DFT results

formula  system  method  remark  result
aqueous oxidation of the Si-Si bond of SiH-Si under the dimer of a nine-atom cage cut from Si(100) and capped with H (a cluster model of silicon) by peracetic acid  stepwise oxidative pathway, 1 M etchant, 3 added explicit waters  ωB97M-V/C-PCM//B3LYP-D4  this method missed its lab check  free energy of the pre-reaction complex with respect to the isolated reactants at 25 °C 33.5 kJ/mol; ΔG (separated reactants → intermediate, bond uncleaved, T = 25 °C) 93.2 kJ/mol; Gibbs free energy of TS2 (Si–O bond formation, Si–Si and O–O bond cleavage) relative to the separated reactants at 25 °C 118.8 kJ/mol; Gibbs free energy change from the separated reactants to the product complex at 25 °C -448.2 kJ/mol
theta-Al2O3  defect pair of a F-for-O substitution and a Mg-for-Al substitution, charge +1, spin 1/2, on the O site with 3 Al at a mean 1.83 Å and the Al site with 6 O at a mean 1.93 Å, about C1 symmetry, nucleus: F with 2 Al at 1.78 to 2.09 Å and 1 Mg at 2.13 Å, part of the defect, 3.11 Å from the atom with the most spin  r²SCAN on HSE06 geometries  HSE06, which gave the structure, may spread the hole too far  spin density integrated over the atom's Voronoi cell -0.001 electrons